DFT results

- Cs2HgBr (Cmcm): r2SCAN+SOC formation energy -1.18 eV per atom
- ordered Pd2Si0.25Ge0.75 (I4mm): PBEsol formation energy -0.56 eV per atom
- Fe2NiGa (F-43m): HSE06 formation energy -0.19 eV per atom
- Li2CoSnS4 (I-42m): r2SCAN formation energy -0.93 eV per atom
- TiNiPtAl (F-43m): r2SCAN-L formation energy -0.78 eV per atom
- Fe2Co3Ni (P4mm): r2SCAN+rVV10 formation energy -0.02 eV per atom
- IrPt (Pm-3m): PBEsol formation energy 0.43 eV per atom
- SrCa2Au (P4mm): HSE06 (remark: doubtful: it includes the strain energy of another functional's geometry) formation energy -0.35 eV per atom
- AgHg2InS4 (I-42m): HSE06 formation energy -0.38 eV per atom
- anatase TiO2 (I41/amd): HSE06 (remark: doubtful: it includes the strain energy of another functional's geometry) formation energy -3.26 eV per atom [experimental value: formation enthalpy -939.7 kJ/mol (anatase, 298 K)]
- ordered LaSc2In0.5Ga2.5 (I4/mmm): LDA (remark: doubtful: it includes the strain energy of another functional's geometry) formation energy -0.59 eV per atom
- NaMgSb (P4/nmm): PBEsol formation energy -0.50 eV per atom
- MgTaCo2 (P4/mmm): PBEsol formation energy -0.13 eV per atom
- ordered Sn0.5Ge0.2Si0.3 (Imm2): optB88-vdW (remark: doubtful: it includes the strain energy of another functional's geometry) formation energy 0.13 eV per atom
- Sr2SbSnBi (P21/m): PBEsol formation energy -0.62 eV per atom
- ordered Ba2Sn0.5Ge0.5Se0.5S3.5 (P1): PBEsol+D3(BJ) (remark: doubtful: it includes the strain energy of another functional's geometry) formation energy -1.57 eV per atom
- CdVPd2 (P4/mmm): mBEEF formation energy -0.31 eV per atom
- Sr6S5Te (C2/m): PET-OMAD-S (machine-learned potential) formation energy -2.10 eV per atom
- BiFeO3 (Pm): r2SCAN (remark: not the ground state) formation energy -1.44 eV per atom
- RuPdAs (P4/nmm): r2SCAN+SOC formation energy -0.22 eV per atom
- Mo2Cr3Fe (R-3m): PET-OMat-S (machine-learned potential) formation energy 0.06 eV per atom
- Fe3PtPd2 (Cmmm): HSE06 (remark: doubtful: it relaxed to a cell whose proportions differ from the given one's by over 8%) formation energy -0.44 eV per atom
- TaZrCrMo3 (R3m): r2SCAN formation energy 0.01 eV per atom
- ordered YSc0.5In0.5N2 (Pmm2): revTPSS formation energy -1.33 eV per atom
- AGGS (I-4): r2SCAN formation energy -0.56 eV per atom
- Zn3STe2 (Cc): PBEsol formation energy -0.51 eV per atom
- CaIn2Si2 (P-3m1): r2SCAN formation energy -0.21 eV per atom
- BiSbIn2O6 (Pmn21): LDA formation energy -1.50 eV per atom
- ordered TaW1.5Mo0.5 (Amm2): r2SCAN formation energy -0.12 eV per atom
- CaOCl (C2/m): PBEsol+D3 formation energy -2.46 eV per atom
- Ti3NbCN3 (P4/mmm): SevenNet-l3i5 (machine-learned potential) formation energy -1.39 eV per atom
- Ba3Ca3Se5S (Cm): r2SCAN-L formation energy -2.23 eV per atom